| compound | system | method | remark | result |
|---|---|---|---|---|
| unsupported 4-cation-layer (101) slab cleaved from ferroelectric o-ZrO2 (Pca21) | c-axis polarization, per 37 Å² cell: 1 extra F⁻ on the positive side, 1 F in place of O on the negative side | r2SCAN on r2SCAN+rVV10 geometries | not checked against measurements; the bare film is only metastable | surface charge-pair formation energy E_f with respect to the clean film (per pair, HF in, H2O out, favorable if negative) -3.461 eV |
| vacuum-separated Hf0.5Zr0.5O2 (100) slab containing 6 cation planes and constructed from the antipolar orthorhombic structure (space group Pbca) | 1 NH3 adsorbed on each side of the slab per 27 Å² cell, Hf and Zr on alternating planes, indexed to a 10.0 × 5.2 × 5.1 Å bulk cell | HSE06 on r2SCAN+rVV10 geometries | not checked against measurements; the bare film is only metastable | ΔE_ads per NH3 vs. the bare slab (exothermic if negative) -1.353 eV |